Calculated properties

1. Ag1 Al4 Ca2 Pt3 (space group P-4m2, no. 115): r2SCAN absorption cross section per unit volume of a small sphere in water from 400 to 700 nm 29 μm²/μm³, absorption cross section per unit volume of a small sphere in water from 700 to 1350 nm 3.5 μm²/μm³
2. Ag2 Bi1 Sb1 Se4 (space group I-4m2, no. 119): r2SCAN absorption cross section per unit volume of a small sphere in water from 400 to 700 nm 13 μm²/μm³, absorption cross section per unit volume of a small sphere in water from 700 to 1350 nm 3.4 μm²/μm³
3. ScPtGaAl (space group Cmc21): r2SCAN absorption cross section per unit volume of a small sphere in water from 400 to 700 nm 16 μm²/μm³, absorption cross section per unit volume of a small sphere in water from 700 to 1350 nm 5.1 μm²/μm³
4. In7 Ni4 Y3 (space group C2/m, no. 12): r2SCAN absorption cross section per unit volume of a small sphere in water from 400 to 700 nm 19 μm²/μm³, absorption cross section per unit volume of a small sphere in water from 700 to 1350 nm 4.8 μm²/μm³